Computed values

CH3CH(CH3)OH* on Rh(111) with C5H5 preadsorbed at 1.9 nm⁻², 1.57 nm² cell by rev-vdW-DF2 (remark: this method missed its lab check on clean surfaces; the clean surface's cell may differ in width) => adsorption energy difference from the bare surface (positive if weaker) 0.14 eV